Be<sub>2</sub>TeO (Cm); DFT (LDA) (remark: doubtful: the cell and its end members may not have kept one structure); excess enthalpy over a mechanical mixture of P63mc BeO and P63mc BeTe 342.8 meV atom⁻¹